First-principles data

Compound	Case	Functional	Remark	Surface segregation energy E_seg^surf relative to substitution in bulk Ir, solute on the TiN fracture surface (negative if bound) [eV]
In at the coincidence interface of Ir(111) with Ti-terminated TiN(111)	one solute atom per 1.02 nm², matched at 16:13 surface cells, rotated by 13.9°, TiN strained by 0.8% and 0.8%	r²SCAN	not checked against measurements; an idealized interface, with no sites tried inside the TiN; the conductor would break within itself first	-1.01